DFT results

crystal & space group & method & a-axis length [angstrom] & length of lattice vector c [angstrom] & density [g/cm³] & ⟨d$_{NN}$⟩ [angstrom] & minimum first-shell coordination distance d$_{min}$ of As [angstrom] & longest As–neighbour distance in the first coordination sphere [angstrom] \\
\hline
Al$_2$B$_2$N$_3$As & R3m, no. 160 & PBE+D3(BJ) & 2.753 & 37.14 & 3.934 & 1.744 & 2.177 & 2.177 \\